DFT results

compound & case & functional & remark & excess energy over the bulk monoclinic (P21/c) polymorph and free H2O molecules at 0 K [meV per cation] & relative energy of the parent bulk polymorph, referenced to bulk monoclinic P21/c [meV per cation] \\
\hline
unsupported 6-cation-layer Hf0.5Zr0.5O2 (001) slab cleaved from the centrosymmetric orthorhombic Pbcn phase & Miller indices referred to a 5.0 × 5.7 × 5.2 Å cell, alternating Hf and Zr planes, 1 H2O adsorbed per 28 Å² cell on each surface & r2SCAN+rVV10 & not checked against measurements & 378.0 & 131.8 \\